At the PBE+D3(BJ) level, an ultrathin sheet of TiSnSe4 (P2/m) (1-layer-thick film) shows a cleavage energy of 0.42 J/m². At the r2SCAN+D3(BJ) level, an ultrathin sheet of WMoSe3Te (C2/m) (2L) shows a cleavage energy of 0.46 J/m².